Simulation summary

We ran PBEsol on HSE06 geometries on Au on Si's site in 4H-SiC (P63mc) (4H polytype, charge +1, spin 1, on the hexagonal site of Si, about Cs symmetry, nucleus: Au with 4 C at 2.09 to 2.14 Å, part of the defect, 2.14 Å from the atom with the most spin) (remark: the ground state is unsure) and found that its spin-up minus spin-down electron count in the atom's Voronoi cell is 0.370 electrons. When an Os_Hf center in monoclinic hafnium(IV) oxide (P21/c) (charge -3, spin 1/2, about C1 symmetry, nucleus: Hf with 7 O at 2.06 to 2.32 Å and 1 Os at 2.62 Å, 2.62 Å from the atom with the most spin) is calculated with r2SCAN on HSE06 geometries (remark: this charge is never the stable one), the spin-up minus spin-down electron count in the atom's Voronoi cell is -0.027 electrons.